{"compound": "bixbyite indium oxide", "system": "Sr_In, at the 8a Wyckoff position with 6 O nearest neighbours, average distance 2.18 Å", "method": "DFT (r2SCAN)", "distance between Sr and its nearest neighbor O in the +1 charge state [Å]": 2.39, "displacement of Sr from the lattice site in charge state +1 [Å]": 0.01, "distance between Sr and its nearest neighbor O in the 0 charge state [Å]": 2.39, "displacement of Sr from the lattice site in charge state 0 [Å]": 0.04, "distance between Sr and its nearest neighbor O in the -1 charge state [Å]": 2.42, "displacement of Sr from the lattice site in charge state -1 [Å]": 0.00}
{"compound": "ferroelectric LiNbO3", "space_group": "R3c", "system": "Sr on Li's site", "method": "DFT (r2SCAN)", "distance between Sr and its nearest neighbor O in the +1 charge state [Å]": 2.28, "displacement of Sr from the lattice site in charge state +1 [Å]": 0.50}
{"compound": "rhombohedral barium titanate", "system": "Sr_Ti", "method": "hybrid DFT (HSE06)", "distance between Sr and its nearest neighbor O in the 0 charge state [Å]": 2.29, "displacement of Sr from the lattice site in charge state 0 [Å]": 0.29}
{"compound": "HZO", "space_group": "P-1", "system": "Sr_Hf, chemically ordered alloy", "method": "DD-RSH-CAM", "remark": "this charge state isn't settled", "distance between Sr and its nearest neighbor O in the +2 charge state [Å]": 2.30, "displacement of Sr from the lattice site in charge state +2 [Å]": 0.75}